First-principles data

- fcc copper: PBE (remark: doubtful) density 8.805 g/cm^3 [expt.: density 8.96 g/cm³ (fc cubic, 293 K)]
- Ti2ZrHfO8 (space group C222), biaxial ε∥ = +4.5%, (001) plane: PBE strain energy Es 30.16 meV per atom, mean in-plane normal stress in the tension-positive convention 8.345 GPa
- Zr5Hf2N7 (space group R-3m), biaxial ε∥ = -1.5%, (0001) plane: PBE volume 11.8 Å^3/atom
- titanium aluminide (space group C2/m): r2SCAN electronic density of states near the Fermi level (within about 0.2 eV) 0.585 states/eV per atom